We ran r2SCAN+rVV10 on a top Al atom (originally bonded to 3 F and 3 O) carrying 1 PMe3 on surface-fluorinated α-Al2O3(0001), 10.2 F nm⁻² (in a rebuilt form of the surface, 1.37 nm² cell) (remark: a state may be metastable; the starting site has a lower form; the surface has many rebuilt forms, and lower ones may exist) and found that its Bader net atomic charge (NAC) of Al is 2.56 e, its combined Bader charge of the ligands is 0.14 e, its outward movement of the Al atom is -0.02 Å, its shortest Al–surface bond length is 1.79 Å and its number of bonds still linking the Al atom to the surface is 5.
We ran HSE06 on r2SCAN geometries on a Zn atom (bonded to 4 O; 3.14 Å from the defect) at interstitial H (charge -1; as a hydroxyl; nearest metals Ga at 2.4 Å, Zn at 2.4 Å, Zn at 2.7 Å, Zn at 3.1 Å and Zn at 3.2 Å) in amorphous gallium zinc oxide with an atomic Ga:Zn ratio of 1:1 (remark: such values missed their lab check; a learned potential made the glass; metals trap two of the electrons, and in HSE06 such forms are almost never as stable as charge +1; includes a lasting rearrangement of the glass) and found that its ⁶⁷Zn quadrupole coupling constant (C_Q) is -18.4 MHz.
We ran transition-state theory with Eckart tunneling on ωB97M-V//ωB97X-D3(BJ) on the gas-phase reaction HfCpCl3 + Si(OCH3)(OSiH3)3 → Hf(OSi(OSiH3)3)Cl3 + cyclo[CH(CH3)CHCHCHCH] (second reactant: a molecular model of a methoxy group; surface modeled: silica) (remark: not checked against measurements; another of the model's groups binds in the highest saddle, which may lie too low) and found that its log10 of the bimolecular rate constant in cm³/(molecule·s) at 100 °C (high-pressure limit) is -51.7, its log10 of the bimolecular rate constant in cm³/(molecule·s) at 200 °C (high-pressure limit) is -44.6, its log10 of the bimolecular rate constant in cm³/(molecule·s) at 300 °C (high-pressure limit) is -39.8 and its log10 of the bimolecular rate constant in cm³/(molecule·s) at 400 °C (high-pressure limit) is -36.5.
When the reaction Ru(chd)(CO)3 → Ru(chd)(CO)2* + CO (Ru(chd)(CO)3 = tricarbonyl(1,3-cyclohexadiene)ruthenium) at a full inhibitor layer of acetic acid (bound by AcOH + OH* → C2H3O2* + H2O; 0.7 per nm²) on SiOCH, modeled as methylated amorphous SiO2 with 2.8 Si-CH3 and 1.4 OH per nm² (1.45 nm² cell) is calculated with rev-vdW-DF2//r2SCAN+rVV10 (remark: not checked against measurements; an unconfirmed saddle; one patch of a glass that a learned potential made; the slab may have a lower form), the energy of the transition state with respect to the separated reactants is 1.02 eV, the activation barrier relative to the adsorbed state is 1.52 eV and the transition-state energy difference between the inhibited and uninhibited surfaces (inhibited − uninhibited, each at its best site) is 0.07 eV.